Computed values

compound & space group & functional & remark & formation energy from the elements [eV atom⁻¹] \\
\hline
TaWSe4 & C2/m & SevenNet-0 (machine-learned potential) & doubtful: it includes the strain energy of another functional's geometry & -0.70 \\